Calculated properties

According to r²SCAN, monoclinic Cu8VNb3 (space group C2/m, No. 12) has a cell volume per atom of 13.3 Å³/atom. According to PET-OMat-S (machine-learned potential), rocksalt ScP has a bulk modulus B0 of 91 GPa. According to r²SCAN+D3(BJ), a neutral H interstitial in trigonal Ti2NbC3 (space group P-3m1, No. 164) (24-atom cell) has a density of states within about 0.4 eV of the Fermi energy of 0.251 states/eV per atom. At the HSE level, tetragonal Pd5Mg2P2 (space group P4/mmm, No. 123) shows a density of states within about 0.4 eV of the Fermi energy of 0.180 states/eV per atom. At the SG4 level, Pb incorporated on the Ga sublattice (5-fold site) in tetragonal Ga3Au4La (space group P4/mmm, No. 123) (1 in 12) shows a density of states within about 0.4 eV of the Fermi energy of 0.436 states/eV per atom. At the r²SCAN level, monoclinic Hf4O (space group C2/c, No. 15) shows a lattice parameter a of 6.432 angstrom, a b lattice parameter of 11.18 angstrom and a cell parameter along the c axis of 5.074 angstrom. At the GGA-PBEsol level, a (010) slab of monoclinic AgBaSbSe3 (space group P2_1/m, No. 11) (8.5 Å film) shows a γ_surf of 0.44 J m⁻². According to r²SCAN, Al incorporated on the Hf sublattice in AlB2-type HfB2 (space group P6/mmm, No. 191) (12.5% Al) has a density of states within about 0.4 eV of the Fermi energy of 0.086 states/eV per atom.